* zinc-blende GaAs [F-43m], Bi on As's site, neutral: r²SCAN shortest Bi–Ga distance around Bi (×4) 2.64 Å, longitudinal force constant Φ$_{L}$(Bi–Ga) for the 4 Ga atoms nearest to Bi 6.5 eV/Å²